MnFe3Ni (space group R3m), (11-20) surface, 6.1 Å film; DFT (LDA) (remark: doubtful); average DOS within approximately ±0.2 eV of the Fermi level 1.411 states/eV per atom; spin polarization near EF -17.04 %; largest atomic spin magnetic moment 3.171 Bohr magnetons
Ni3GaTe2 (space group P6_3/mmc); rVV10; mean atomic volume 19.0 Å³/atom
Ga5AlSb6 (space group Pmm2), neutral O in an interstitial position (O_i), 24-atom cell, from the pure elements; MACE-MPA-0 (machine-learned potential); ΔEf -2.06 eV
PbCdZn2Se4 (space group I-4), (100) surface, 12.2 Å film; vdW-DF2 (remark: doubtful: the cells may differ in a second way, such as a distortion that only some of them made, so their differences needn't come from the stated change); electron affinity χ 4.71 eV